Relaxed structures from a DFT study of C substituting for Si at the coincidence interface of C54 TiSi2(001) with Ta-terminated WC-type TaN(0001)

They can include metastable forms and reference structures, such as a clean host or a free molecule. Learned potentials proposed many of the starting structures, and made any amorphous part.

A periodic cell (CN57Si83Ta76Ti42), relaxed in r2SCAN with the first 59 atoms held:
259
Lattice="11.873 4.1324 0 2.3153 12.3972 0 0.4343 0.3208 24.1686" pbc="T T T"
Si 9.677 5.184 0.043
Si 1.862 6.778 0.019
Si 11.534 9.243 0.044
Si 6.886 9.517 0.03
Si 9.254 13.651 0
Si 4.654 2.365 0.056
Si 4.646 5.151 0.074
Si 6.914 6.719 0.055
Si 11.966 6.687 0.053
Ti 7.105 4.066 0.214
Ti 4.449 7.797 0.209
Si 2.211 9.549 0.192
Ti 6.93 12.13 0.25
Si 11.642 14.684 0.176
Ti 2.358 3.856 0.275
Ti 9.185 8.05 0.252
Ti 11.47 12.011 0.262
Ti 2.332 12.211 0.251
Si 2.337 1.17 0.476
Si 9.191 10.695 0.472
N 4.454 2.196 20.539
N 1.575 2.393 20.547
N 8.96 4.377 20.502
N 6.085 4.59 20.497
N 3.201 4.788 20.518
N 10.556 6.762 20.51
N 7.686 6.989 20.485
N 4.837 7.207 20.481
N 1.982 7.398 20.511
N 12.201 9.172 20.499
N 9.325 9.377 20.541
N 6.466 9.595 20.469
N 3.54 9.807 20.475
N 8.063 11.978 20.526
N 5.159 12.203 20.525
N 12.563 14.166 20.527
N 9.671 14.342 20.477
N 14.159 16.542 20.509
N 10.945 11.767 20.552
Ta 7.452 3.585 21.884
Ta 4.952 8.907 21.865
Ta 6.556 11.261 21.943
Ta 8.157 13.649 21.947
Ta 4.6 3.892 22.011
Ta 1.677 4.059 21.974
Ta 11.893 5.793 21.985
Ta 8.993 6.063 21.969
Ta 6.201 6.26 21.992
Ta 3.402 6.442 21.974
Ta 10.73 8.451 21.969
Ta 7.803 8.623 21.984
Ta 2.095 9.028 22.011
Ta 12.369 10.837 21.98
Ta 3.634 11.432 21.972
Ta 11.091 13.462 21.982
Ta 12.641 15.888 22.016
Ta 2.965 1.464 22.104
Ta 9.436 11.041 22.095
Si 5.025 10.939 24.163
Ti 3.364 5.934 2.204
Ti 8.187 5.936 2.205
Si 8.253 3.185 2.298
Si 5.754 4.522 2.268
Si 10.547 4.517 2.313
Si 0.977 4.567 2.295
Si 5.803 7.344 2.271
Si 10.569 7.31 2.267
Si 3.299 8.679 2.291
Ti 5.727 10.066 2.283
Si 12.863 11.485 2.325
Ti 8.136 14.198 2.294
Ti 1.031 1.837 2.399
Si 3.49 3.162 2.374
Si 8.06 8.711 2.361
Ti 10.516 10.04 2.397
Si 3.429 11.47 2.38
Si 8.104 11.479 2.421
Si 5.766 12.798 2.427
Si 10.436 12.801 2.408
Ti 12.872 14.2 2.377
Si 5.867 3.206 4.419
Si 3.351 4.578 4.424
Si 8.15 4.553 4.415
Ti 5.783 5.929 4.393
Ti 10.549 5.936 4.441
Si 3.407 7.315 4.399
Si 8.209 7.307 4.418
Si 5.715 8.658 4.413
Si 1.019 0.415 4.487
Ti 3.434 1.819 4.519
Si 1.072 3.238 4.51
Si 10.49 8.636 4.496
Ti 3.373 10.046 4.459
Ti 8.128 10.061 4.495
Ti 12.888 10.067 4.476
Si 5.772 11.427 4.479
Si 10.536 11.457 4.508
Si 8.102 12.835 4.503
Si 12.853 12.81 4.497
Ti 10.511 14.222 4.484
Si 12.9 15.596 4.489
Ti 4.595 3.836 6.506
Si 6.987 5.249 6.536
Si 4.558 6.641 6.491
Ti 6.95 7.994 6.537
Si 2.175 2.504 6.638
Si 6.94 2.5 6.591
Ti 9.355 3.877 6.618
Si 11.773 5.31 6.596
Si 9.295 6.572 6.58
Ti 2.22 7.963 6.605
Si 4.603 9.357 6.551
Si 9.37 9.399 6.589
Si 2.172 10.74 6.583
Si 11.691 10.744 6.632
Si 6.927 10.793 6.583
Ti 4.576 12.15 6.585
Ti 9.332 12.174 6.629
Si 6.993 13.539 6.636
Si 11.738 13.511 6.612
Si 2.255 5.262 6.66
Ti 11.71 8.016 6.661
Si 4.593 5.277 8.454
Si 6.929 6.605 8.622
Si 6.941 9.418 8.623
Si 4.581 10.707 8.628
Si 2.349 1.129 8.711
Ti 6.994 3.918 8.721
Ti 4.589 7.989 8.742
Ti 9.341 7.98 8.671
Si 2.266 9.364 8.686
Si 9.272 10.745 8.695
Ti 14.04 16.307 8.687
Si 4.64 2.512 8.761
Si 9.39 5.263 8.823
Si 11.651 6.624 8.82
Si 11.78 9.447 8.816
Ti 6.958 12.13 8.777
Ti 11.678 12.137 8.774
Si 9.378 13.624 8.792
Si 11.702 14.843 8.753
Ti 2.221 3.868 8.857
Si 2.213 6.557 8.892
Si 8.038 8.688 10.578
Si 3.564 11.578 10.581
Ti 1.223 1.825 10.826
Ti 4.294 5.546 10.83
Ti 10.356 10.018 10.846
Ti 5.727 10.104 10.812
Ti 13.144 14.362 10.802
Ti 6.089 2.59 10.915
Ti 7.754 5.849 10.857
Si 10.093 12.705 10.936
Si 8.662 3.231 11.037
Si 10.153 7.22 11.047
Si 5.819 12.716 11.05
Si 3.378 3.115 11.07
Si 10.935 4.602 11.078
Si 5.848 7.665 11.124
Si 3.367 8.291 11.074
Si 12.41 8.594 11.107
Si 8.02 11.277 11.083
Si 12.503 11.909 11.134
C 6.066 4.597 11.811
Ta 7.805 8.662 13.15
Ta 3.65 11.484 13.128
Ta 11.049 13.476 13.206
Ta 2.974 1.504 13.262
Ta 7.419 3.682 13.292
Ta 4.598 3.878 13.285
Ta 1.765 4.037 13.285
Ta 11.93 5.807 13.29
Ta 9.108 6.056 13.26
Ta 6.176 6.234 13.272
Ta 3.303 6.486 13.281
Ta 10.716 8.437 13.301
Ta 4.923 8.89 13.3
Ta 2.02 9.022 13.258
Ta 12.317 10.723 13.303
Ta 9.453 11.066 13.289
Ta 6.534 11.282 13.3
Ta 8.178 13.628 13.286
Ta 12.615 15.793 13.28
N 4.476 2.194 14.745
N 1.579 2.396 14.748
N 8.954 4.375 14.745
N 7.706 6.995 14.701
N 4.809 7.194 14.739
N 9.312 9.376 14.711
N 6.438 9.592 14.708
N 3.532 9.817 14.705
N 10.943 11.77 14.725
N 5.152 12.211 14.711
N 12.545 14.144 14.73
N 9.658 14.373 14.726
N 14.15 16.538 14.708
N 6.077 4.595 14.765
N 3.218 4.802 14.762
N 10.572 6.774 14.758
N 1.925 7.404 14.752
N 12.218 9.11 14.766
N 8.052 11.972 14.753
Ta 7.819 8.65 16.148
Ta 3.662 11.474 16.146
Ta 2.967 1.464 16.18
Ta 7.468 3.641 16.176
Ta 4.583 3.856 16.187
Ta 1.708 4.068 16.189
Ta 11.958 5.814 16.179
Ta 9.078 6.041 16.168
Ta 6.203 6.263 16.168
Ta 3.319 6.468 16.176
Ta 10.695 8.425 16.186
Ta 4.933 8.867 16.158
Ta 2.052 9.079 16.167
Ta 12.315 10.815 16.186
Ta 9.434 11.037 16.18
Ta 6.549 11.257 16.17
Ta 11.045 13.426 16.165
Ta 8.165 13.644 16.174
Ta 12.657 15.821 16.171
N 4.464 2.187 17.635
N 1.586 2.402 17.638
N 8.966 4.369 17.619
N 6.084 4.586 17.623
N 3.203 4.799 17.633
N 10.579 6.76 17.628
N 7.702 6.986 17.614
N 4.82 7.198 17.612
N 1.941 7.412 17.626
N 12.199 9.151 17.634
N 9.316 9.375 17.624
N 6.44 9.592 17.606
N 3.55 9.811 17.606
N 10.933 11.762 17.628
N 8.054 11.979 17.626
N 5.163 12.2 17.62
N 12.547 14.153 17.621
N 9.667 14.365 17.62
N 14.16 16.545 17.619
Ta 4.94 8.868 19.045
Ta 2.964 1.465 19.1
Ta 7.466 3.639 19.059
Ta 4.582 3.855 19.083
Ta 1.703 4.073 19.087
Ta 11.955 5.817 19.082
Ta 9.08 6.037 19.068
Ta 6.2 6.254 19.061
Ta 3.326 6.465 19.072
Ta 10.697 8.433 19.081
Ta 7.823 8.655 19.061
Ta 2.058 9.082 19.072
Ta 12.319 10.821 19.082
Ta 9.441 11.039 19.097
Ta 6.554 11.26 19.066
Ta 3.668 11.476 19.064
Ta 11.053 13.424 19.075
Ta 8.167 13.642 19.074
Ta 12.661 15.82 19.075

A periodic cell (CN57Si83Ta76Ti42), relaxed in r2SCAN with the first 59 atoms held:
259
Lattice="11.873 4.1324 0 2.3153 12.3972 0 0.4343 0.3208 24.1686" pbc="T T T"
Si 9.677 5.184 0.043
Si 1.862 6.778 0.019
Si 11.534 9.243 0.044
Si 6.886 9.517 0.03
Si 9.254 13.651 0
Si 4.654 2.365 0.056
Si 4.646 5.151 0.074
Si 6.914 6.719 0.055
Si 11.966 6.687 0.053
Ti 7.105 4.066 0.214
Ti 4.449 7.797 0.209
Si 2.211 9.549 0.192
Ti 6.93 12.13 0.25
Si 11.642 14.684 0.176
Ti 2.358 3.856 0.275
Ti 9.185 8.05 0.252
Ti 11.47 12.011 0.262
Ti 2.332 12.211 0.251
Si 2.337 1.17 0.476
Si 9.191 10.695 0.472
N 4.454 2.196 20.539
N 1.575 2.393 20.547
N 8.96 4.377 20.502
N 6.085 4.59 20.497
N 3.201 4.788 20.518
N 10.556 6.762 20.51
N 7.686 6.989 20.485
N 4.837 7.207 20.481
N 1.982 7.398 20.511
N 12.201 9.172 20.499
N 9.325 9.377 20.541
N 6.466 9.595 20.469
N 3.54 9.807 20.475
N 8.063 11.978 20.526
N 5.159 12.203 20.525
N 12.563 14.166 20.527
N 9.671 14.342 20.477
N 14.159 16.542 20.509
N 10.945 11.767 20.552
Ta 7.452 3.585 21.884
Ta 4.952 8.907 21.865
Ta 6.556 11.261 21.943
Ta 8.157 13.649 21.947
Ta 4.6 3.892 22.011
Ta 1.677 4.059 21.974
Ta 11.893 5.793 21.985
Ta 8.993 6.063 21.969
Ta 6.201 6.26 21.992
Ta 3.402 6.442 21.974
Ta 10.73 8.451 21.969
Ta 7.803 8.623 21.984
Ta 2.095 9.028 22.011
Ta 12.369 10.837 21.98
Ta 3.634 11.432 21.972
Ta 11.091 13.462 21.982
Ta 12.641 15.888 22.016
Ta 2.965 1.464 22.104
Ta 9.436 11.041 22.095
Si 5.025 10.939 24.163
Ti 3.364 5.921 2.222
Ti 8.184 5.936 2.22
Si 8.25 3.18 2.3
Si 5.753 4.521 2.294
Si 10.545 4.511 2.307
Si 0.974 4.559 2.297
Si 5.8 7.326 2.289
Si 10.569 7.309 2.265
Si 3.294 8.653 2.295
Ti 5.728 10.048 2.291
Si 12.859 11.474 2.325
Ti 8.134 14.194 2.32
Ti 1.028 1.831 2.394
Si 3.492 3.157 2.387
Si 8.061 8.703 2.388
Ti 10.512 10.034 2.397
Si 3.426 11.459 2.365
Si 8.104 11.466 2.433
Si 5.768 12.789 2.433
Si 10.432 12.791 2.413
Ti 12.869 14.191 2.371
Si 8.141 4.543 4.421
Ti 10.548 5.926 4.427
Si 3.428 7.293 4.433
Si 5.718 8.627 4.442
Ti 3.36 10.035 4.433
Si 1.024 0.402 4.466
Ti 3.43 1.805 4.533
Si 1.086 3.221 4.506
Si 5.846 3.2 4.483
Si 3.37 4.55 4.465
Ti 5.776 5.919 4.451
Si 8.181 7.3 4.47
Si 10.48 8.627 4.488
Ti 8.101 10.049 4.541
Ti 12.889 10.057 4.475
Si 5.782 11.422 4.483
Si 10.512 11.444 4.511
Si 8.073 12.813 4.53
Si 12.837 12.799 4.482
Ti 10.491 14.219 4.488
Si 12.888 15.587 4.471
Si 4.551 9.349 6.495
Ti 4.608 3.864 6.635
Ti 9.369 3.852 6.605
Si 2.269 5.242 6.638
Si 7.033 5.196 6.568
Si 11.775 5.269 6.558
Si 9.325 6.537 6.572
Si 4.547 6.591 6.612
Ti 2.194 7.953 6.588
Ti 11.718 7.992 6.635
Si 9.358 9.333 6.601
Si 2.166 10.728 6.556
Si 11.672 10.723 6.612
Ti 4.571 12.136 6.556
Ti 9.294 12.118 6.64
Si 11.711 13.497 6.592
Si 2.195 2.496 6.66
Si 6.946 2.464 6.653
Ti 6.951 8.047 6.657
Si 6.883 10.692 6.745
Si 6.978 13.529 6.668
Si 6.966 6.52 8.619
C 6.458 9.794 8.636
Si 4.618 10.697 8.568
Si 9.368 10.675 8.645
Si 2.347 1.078 8.706
Ti 9.524 7.858 8.666
Ti 4.713 8.058 8.746
Si 2.297 9.386 8.667
Ti 11.753 12.12 8.726
Si 11.705 14.828 8.747
Ti 14.071 16.268 8.656
Si 4.611 2.472 8.811
Ti 7.047 3.865 8.85
Si 9.452 5.185 8.812
Si 4.669 5.272 8.771
Si 2.162 6.595 8.774
Si 11.775 6.557 8.752
Si 11.738 9.428 8.792
Ti 6.989 12.099 8.811
Si 9.443 13.495 8.802
Ti 2.222 3.875 8.878
Si 7.581 8.742 9.799
Si 3.546 11.469 10.554
Ti 1.221 1.776 10.809
Ti 8.081 6.134 10.779
Ti 10.045 9.721 10.796
Ti 5.784 10.118 10.785
Ti 13.078 14.28 10.8
Ti 3.41 5.781 10.855
Si 13.134 11.658 10.933
Ti 8.313 14.419 10.871
Si 3.487 3.122 11.005
Si 8.551 3.111 11.033
Si 10.884 4.544 11.025
Si 5.82 4.679 11.016
Si 10.543 7.042 11.049
Si 3.481 8.687 11.037
Si 10.543 12.451 10.956
Si 5.803 12.72 11.034
Si 5.742 7.537 11.085
Si 12.524 8.929 11.076
Si 8.073 11.655 11.14
Ta 7.8 8.665 13.126
Ta 3.662 11.473 13.124
Ta 2.981 1.519 13.241
Ta 4.6 3.887 13.241
Ta 6.2 6.252 13.229
Ta 12.322 10.782 13.216
Ta 11.016 13.499 13.224
Ta 7.391 3.677 13.259
Ta 1.779 4.058 13.264
Ta 11.94 5.804 13.269
Ta 9.117 6.051 13.267
Ta 10.728 8.433 13.258
Ta 4.937 8.883 13.289
Ta 2.017 9.048 13.269
Ta 9.463 11.052 13.264
Ta 6.526 11.267 13.308
Ta 12.602 15.792 13.257
Ta 3.309 6.523 13.373
Ta 8.143 13.586 13.355
N 4.467 2.205 14.745
N 1.582 2.405 14.728
N 8.942 4.369 14.726
N 6.072 4.601 14.741
N 10.583 6.78 14.742
N 7.712 6.998 14.68
N 4.843 7.206 14.749
N 12.229 9.142 14.722
N 9.314 9.373 14.684
N 6.451 9.587 14.709
N 3.541 9.822 14.709
N 10.938 11.774 14.714
N 5.148 12.21 14.705
N 12.542 14.152 14.729
N 9.652 14.384 14.732
N 14.148 16.537 14.694
N 3.213 4.818 14.751
N 1.907 7.419 14.759
N 8.056 11.954 14.767
Ta 7.824 8.65 16.135
Ta 3.663 11.478 16.142
Ta 2.964 1.47 16.172
Ta 7.463 3.647 16.163
Ta 4.581 3.864 16.177
Ta 1.705 4.076 16.174
Ta 11.959 5.819 16.166
Ta 9.08 6.043 16.158
Ta 6.207 6.265 16.159
Ta 3.32 6.476 16.186
Ta 10.701 8.431 16.163
Ta 4.939 8.871 16.16
Ta 2.05 9.087 16.169
Ta 12.31 10.823 16.167
Ta 9.434 11.035 16.172
Ta 6.55 11.257 16.171
Ta 11.043 13.43 16.164
Ta 8.163 13.647 16.186
Ta 12.655 15.826 16.161
N 4.461 2.193 17.632
N 1.586 2.408 17.629
N 8.965 4.371 17.611
N 6.083 4.589 17.615
N 3.203 4.802 17.628
N 10.58 6.765 17.616
N 7.704 6.987 17.606
N 4.825 7.201 17.612
N 1.938 7.416 17.624
N 12.198 9.155 17.621
N 9.319 9.375 17.615
N 6.443 9.592 17.604
N 3.551 9.816 17.605
N 10.933 11.762 17.623
N 8.055 11.977 17.626
N 5.162 12.205 17.618
N 12.546 14.158 17.619
N 9.667 14.371 17.62
N 14.158 16.549 17.612
Ta 4.941 8.869 19.045
Ta 2.963 1.468 19.097
Ta 7.466 3.641 19.055
Ta 4.582 3.857 19.08
Ta 1.702 4.075 19.081
Ta 11.955 5.819 19.076
Ta 9.081 6.039 19.063
Ta 6.201 6.255 19.058
Ta 3.326 6.467 19.073
Ta 10.698 8.434 19.073
Ta 7.825 8.655 19.057
Ta 2.057 9.084 19.071
Ta 12.319 10.821 19.077
Ta 9.442 11.039 19.094
Ta 6.554 11.261 19.066
Ta 3.667 11.479 19.062
Ta 11.052 13.425 19.074
Ta 8.166 13.644 19.075
Ta 12.661 15.822 19.071

A periodic cell (CN57Si83Ta76Ti42), relaxed in r2SCAN with the first 59 atoms held:
259
Lattice="11.873 4.1324 0 2.3153 12.3972 0 0.4343 0.3208 24.1686" pbc="T T T"
Si 9.677 5.184 0.043
Si 1.862 6.778 0.019
Si 11.534 9.243 0.044
Si 6.886 9.517 0.03
Si 9.254 13.651 0
Si 4.654 2.365 0.056
Si 4.646 5.151 0.074
Si 6.914 6.719 0.055
Si 11.966 6.687 0.053
Ti 7.105 4.066 0.214
Ti 4.449 7.797 0.209
Si 2.211 9.549 0.192
Ti 6.93 12.13 0.25
Si 11.642 14.684 0.176
Ti 2.358 3.856 0.275
Ti 9.185 8.05 0.252
Ti 11.47 12.011 0.262
Ti 2.332 12.211 0.251
Si 2.337 1.17 0.476
Si 9.191 10.695 0.472
N 4.454 2.196 20.539
N 1.575 2.393 20.547
N 8.96 4.377 20.502
N 6.085 4.59 20.497
N 3.201 4.788 20.518
N 10.556 6.762 20.51
N 7.686 6.989 20.485
N 4.837 7.207 20.481
N 1.982 7.398 20.511
N 12.201 9.172 20.499
N 9.325 9.377 20.541
N 6.466 9.595 20.469
N 3.54 9.807 20.475
N 8.063 11.978 20.526
N 5.159 12.203 20.525
N 12.563 14.166 20.527
N 9.671 14.342 20.477
N 14.159 16.542 20.509
N 10.945 11.767 20.552
Ta 7.452 3.585 21.884
Ta 4.952 8.907 21.865
Ta 6.556 11.261 21.943
Ta 8.157 13.649 21.947
Ta 4.6 3.892 22.011
Ta 1.677 4.059 21.974
Ta 11.893 5.793 21.985
Ta 8.993 6.063 21.969
Ta 6.201 6.26 21.992
Ta 3.402 6.442 21.974
Ta 10.73 8.451 21.969
Ta 7.803 8.623 21.984
Ta 2.095 9.028 22.011
Ta 12.369 10.837 21.98
Ta 3.634 11.432 21.972
Ta 11.091 13.462 21.982
Ta 12.641 15.888 22.016
Ta 2.965 1.464 22.104
Ta 9.436 11.041 22.095
Si 5.025 10.939 24.163
Ti 3.361 5.92 2.226
Ti 8.182 5.927 2.218
Si 8.251 3.182 2.306
Si 5.749 4.52 2.293
Si 10.542 4.505 2.318
Si 0.975 4.55 2.297
Si 5.795 7.324 2.295
Si 10.566 7.296 2.271
Si 3.293 8.658 2.305
Ti 5.724 10.049 2.294
Si 12.859 11.474 2.324
Ti 8.132 14.197 2.314
Ti 1.026 1.82 2.401
Si 3.486 3.153 2.39
Si 8.055 8.693 2.372
Ti 10.511 10.026 2.395
Si 3.424 11.45 2.385
Si 8.099 11.469 2.425
Si 5.756 12.783 2.434
Si 10.436 12.794 2.409
Ti 12.866 14.19 2.376
Si 8.128 4.541 4.44
Ti 10.541 5.921 4.45
Si 3.431 7.292 4.441
Si 8.188 7.293 4.449
Si 5.715 8.635 4.449
Si 1.027 0.393 4.49
Ti 3.427 1.798 4.536
Si 1.071 3.213 4.511
Si 5.843 3.201 4.483
Si 3.364 4.547 4.463
Ti 5.773 5.911 4.455
Si 10.485 8.619 4.49
Ti 3.38 10.03 4.474
Ti 8.122 10.041 4.505
Ti 12.886 10.049 4.468
Si 5.789 11.409 4.503
Si 10.525 11.437 4.497
Si 8.083 12.826 4.509
Si 12.847 12.794 4.488
Ti 10.49 14.217 4.489
Si 12.894 15.58 4.489
Ti 4.585 3.846 6.633
Ti 9.361 3.859 6.625
Si 2.239 5.218 6.635
Si 7.016 5.217 6.613
Si 11.769 5.271 6.586
Si 4.527 6.562 6.609
Si 9.3 6.551 6.607
Ti 2.194 7.947 6.603
Ti 6.955 7.986 6.602
Ti 11.698 7.988 6.648
Si 4.611 9.334 6.589
Si 9.361 9.332 6.598
Si 2.173 10.721 6.585
Si 6.921 10.724 6.628
Si 11.673 10.717 6.602
Ti 4.577 12.121 6.598
Ti 9.322 12.142 6.604
Si 11.712 13.51 6.589
Si 2.172 2.488 6.653
Si 6.943 2.477 6.652
Si 6.986 13.516 6.656
Si 9.304 10.724 8.61
Si 2.34 1.085 8.721
Si 6.792 6.538 8.67
Si 2.272 9.367 8.68
Si 4.634 10.678 8.673
Ti 11.718 12.128 8.702
Ti 14.061 16.265 8.686
Si 4.598 2.451 8.804
Si 4.596 5.246 8.794
Si 9.394 5.201 8.835
Si 2.079 6.561 8.754
Si 11.674 6.589 8.773
Ti 9.243 7.912 8.766
Ti 4.565 7.97 8.775
Si 7.086 9.326 8.821
Si 11.596 9.398 8.811
Ti 6.995 12.098 8.809
Si 9.428 13.496 8.792
Si 11.705 14.833 8.76
Ti 2.167 3.85 8.87
Ti 7.011 3.853 8.861
C 7.795 8.543 10.599
Si 3.506 11.475 10.595
Ti 1.186 1.794 10.803
Ti 8.067 6.232 10.787
Ti 9.746 9.642 10.828
Ti 13.078 14.281 10.814
Ti 3.182 5.655 10.868
Ti 5.882 10.1 10.852
Si 13.057 11.663 10.912
Ti 8.335 14.479 10.866
Si 3.5 3.039 11.006
Si 8.547 3.082 11.049
Si 10.872 4.533 11.044
Si 5.762 4.728 11.01
Si 6.006 7.629 10.983
Si 10.544 12.422 10.952
Si 5.689 12.676 11.047
Si 10.563 7.007 11.069
Si 3.497 8.429 11.098
Si 12.37 8.983 11.096
Si 8.034 11.85 11.184
Ta 7.812 8.653 13.019
Ta 3.664 11.49 13.132
Ta 4.584 3.887 13.237
Ta 6.186 6.255 13.224
Ta 12.313 10.789 13.216
Ta 11.02 13.495 13.223
Ta 2.97 1.524 13.258
Ta 7.386 3.679 13.259
Ta 1.761 4.067 13.251
Ta 11.935 5.806 13.277
Ta 9.116 6.038 13.272
Ta 10.718 8.438 13.263
Ta 4.947 8.869 13.278
Ta 2.03 9.05 13.261
Ta 9.453 11.067 13.265
Ta 6.534 11.278 13.32
Ta 12.596 15.787 13.267
Ta 3.329 6.525 13.357
Ta 8.141 13.607 13.358
N 1.579 2.41 14.732
N 8.94 4.368 14.731
N 6.067 4.602 14.736
N 3.205 4.819 14.744
N 10.579 6.781 14.744
N 7.71 6.995 14.666
N 4.844 7.21 14.747
N 1.916 7.418 14.747
N 12.225 9.147 14.72
N 9.31 9.377 14.673
N 6.454 9.59 14.698
N 3.547 9.821 14.703
N 10.939 11.776 14.716
N 5.15 12.214 14.715
N 12.542 14.149 14.729
N 9.653 14.387 14.734
N 14.147 16.537 14.7
N 4.462 2.21 14.75
N 8.056 11.966 14.77
Ta 7.823 8.652 16.12
Ta 3.662 11.479 16.143
Ta 2.962 1.472 16.177
Ta 7.462 3.649 16.164
Ta 4.579 3.867 16.176
Ta 1.703 4.079 16.171
Ta 11.956 5.821 16.169
Ta 9.078 6.045 16.156
Ta 6.207 6.267 16.153
Ta 3.32 6.477 16.181
Ta 10.698 8.434 16.161
Ta 4.941 8.874 16.152
Ta 2.052 9.087 16.165
Ta 12.311 10.826 16.165
Ta 9.434 11.037 16.17
Ta 6.551 11.258 16.171
Ta 11.043 13.431 16.165
Ta 8.162 13.651 16.191
Ta 12.654 15.826 16.164
N 4.46 2.196 17.634
N 1.584 2.41 17.63
N 8.964 4.372 17.612
N 6.082 4.591 17.614
N 3.201 4.803 17.626
N 10.578 6.766 17.617
N 7.703 6.989 17.602
N 4.826 7.202 17.609
N 1.939 7.417 17.622
N 12.197 9.157 17.62
N 9.318 9.376 17.611
N 6.444 9.593 17.6
N 3.552 9.815 17.603
N 10.933 11.763 17.622
N 8.055 11.978 17.628
N 5.162 12.205 17.619
N 12.546 14.157 17.619
N 9.667 14.372 17.621
N 14.158 16.549 17.613
Ta 4.941 8.87 19.042
Ta 2.962 1.468 19.098
Ta 7.465 3.642 19.056
Ta 4.582 3.858 19.079
Ta 1.701 4.077 19.08
Ta 11.954 5.82 19.077
Ta 9.08 6.04 19.062
Ta 6.201 6.256 19.055
Ta 3.326 6.468 19.071
Ta 10.697 8.435 19.072
Ta 7.824 8.655 19.053
Ta 2.058 9.084 19.07
Ta 12.319 10.822 19.076
Ta 9.441 11.039 19.093
Ta 6.554 11.261 19.065
Ta 3.667 11.479 19.062
Ta 11.053 13.425 19.074
Ta 8.166 13.644 19.076
Ta 12.66 15.822 19.072
